{"compound": "a-SiO2 with an OH site density of 4.1 sites/nm²", "system": "reaction [CH3O3S]* + Mo(CO)6 → [CH3O3S]Mo(CO)5* + CO at a full inhibitor layer of methanesulfonic acid (bound by MeSO3H + OH* → CH3SO3* + H2O; 3.4 per nm²), surface cell area 1.45 nm², p = 10 Pa", "method": "transition-state theory on r2SCAN+rVV10", "remark": "not checked against measurements; one patch of a glass that a learned potential made; the slab has a lower form; with estimated vibrations", "log10 k in s⁻¹ for the product desorption step at 250 °C": 12.7, "log10 γ (γ = reaction probability per collision) at 250 °C": -13.1}